First-principles data

crystal, space group, system, functional, D(E) averaged from about 0.4 eV below to about 0.4 eV above EF [states/eV per atom]
AgPdSr2, P21/m, "V_Ag (q = 0) center, periodic cell with 32 atoms", PBEsol, 0.485